First-principles data

Crystal  System  Theory  Remark  ⁷³Ge isotropic HF parameter a [MHz]  b(⁷³Ge) (hyperfine tensor with A∥ = a + 2b) [MHz]
Ge (germanium)  mercury substitutional, at the measured lattice, charge -1, spin 1/2, about Cs symmetry, nucleus: Ge with 3 Ge at 2.42 to 2.44 Å and 1 Hg at 2.59 Å, with the most spin  DD-PBE0 on HSE06 geometries  probably depends on the cell's size; sensitive to the k-mesh; the isotropic part lacks core polarization  -28.3  -9.02